First-principles data

When the reaction C3H9OSi* + H2 → C3H10OSi + H* at a full inhibitor layer of (dimethylamino)trimethylsilane (bound by SiMe3(NMe2) + H* → SiC3H9* + C2H7N; 2.7 per nm²) on a-Al$_2$O$_3$ slab with 7.2 surface OH per nm² (surface cell area 1.11 nm²) is calculated with r²SCAN+rVV10 (remark: one patch of a glass that a learned potential made; the slab has a lower form), the Bader charge of the reacting Al atom at the transition state is 2.57 e and the Bader charge of the reacting O atom at the transition state is -1.55 e.